[PET-OMat-S (machine-learned potential)] Zr3TiN4(100) surface (space group I4/mmm, No. 139), 11.2 Å thick film: surface energy = 1.14 J/m2
[hybrid DFT (HSE06)] Au3Cu2Zn3(10-10) surface (space group P-62m, No. 189), 6.0 Å thick film (remark: doubtful): density of states within about 0.2 eV of the Fermi level = 0.281 states/eV per atom
[DFT (PBEsol)] Hf3Pt2PdZnIn2, (010)-oriented slab, ~13 Å thick ({10-10} of the parent hexagonal lattice), outermost In replaced by Cd: work function = 4.23 eV
[optB88-vdW] Sr5Ag2In (space group Fmmm), neutral In vacancy, 32-atom cell, from the pure elements (remark: doubtful: it includes the strain energy of another functional's geometry): defect formation energy = 1.70 eV
[DFT (PBEsol)] MoRh3Al2 (space group P4/mmm, No. 123), Cu(Rh) defect (13-fold site), 1 out of 12: substitution energy = 1.46 eV
[DFT (r2SCAN)] Cd3AsCl2Br (space group Pm, No. 6), S(Cl) defect (2-fold site), 1 out of 8: lattice constant a = 7.132 Å, lattice constant b = 4.265 Å, lattice constant c = 7.555 Å, mean distance from the doped site to its 2 nearest neighbours = 2.377 Å, change in volume per atom = -2.236 %
[hybrid DFT (HSE06)] Hg3SSe2 (space group Cmc21), (100) surface, 19.2 Å film: calculated smallest direct gap = 0.785 eV
[rev-vdW-DF2] SrAu3Si2(100) surface (space group C2/m, No. 12), 14.6 Å thick film: work function = 3.99 eV